| formula | symmetry | functional | remark | magnetic moment per atom [μB/atom] |
|---|---|---|---|---|
| Cu5Be2I9 | P1 | r2SCAN+rVV10 | - | 0.0 |
| NaRh₂O₄ | #227 | DFT (r2SCAN) | the magnetic order is undecided | 0.1 |